DFT results

Compound, Space group, Theory, Formation energy [eV/atom]
nickel boride Ni5B2, "Cmmm, no. 65", rVV10, -0.1